Simulation summary

1. O-covered Pt(111) (0.25 ML, fcc sites, 2×2), surface Pt atom (bonded to O and 9 Pt, and to C of the adsorbate; 0.9 Å below the adsorbate-free surface's top heavy atom) beside the adsorbed product of the step Ru(dmbd)(CO)3 → C9H9O3Ru* + H* (Ru(dmbd)(CO)3 dissociates at a C-H bond of one of the diene's methyls; dmbd = 2,3-dimethylbutadiene), coverage 0.94 per nm²: r2SCAN+rVV10 (remark: the program warned about the relaxation's electronic state; the product may have lower forms) bond length Pt-O 2.10 Å, shortest bond length Pt-Pt 2.71 Å, longest bond length Pt-Pt 3.04 Å, bond length Pt-C (to the adsorbate) 2.04 Å